1. Sr2CaPd6Pt3 (space group R-3m): r²SCAN L* value 80, CIE 1976 a* coordinate 0.00, CIELAB b* (+ yellow, − blue) 4, chroma C* 4
2. Np2O4F (space group C2/m): r2SCAN+U largest sphere-integrated spin magnetisation 2.30 μB
3. trigonal Rb₃NaCr₂Br₉ (space group P-3m1, #164): HSE max abs(m) in Cr atomic spheres 3.26 μB
4. orthorhombic SrCu₅Si₂ (space group Immm, #71): r²SCAN DOS at the Fermi level 0.36 per eV per atom